Calculated properties

Na2N2O5 (space group C2) by derived from HSE06, and from the study of self-trapping (r2SCAN, with the carrier's self-interaction removed), with any spin-orbit correction → calculated separation of the self-trapped hole level from the CBM (any SOC correction included in the gap) 1.39 eV
Ba8Mo8O33 (space group P1) by derived from HSE06, and from the study of self-trapping (r2SCAN, with the carrier's self-interaction removed), with any spin-orbit correction → calculated separation of the self-trapped hole level from the CBM (any SOC correction included in the gap) 2.37 eV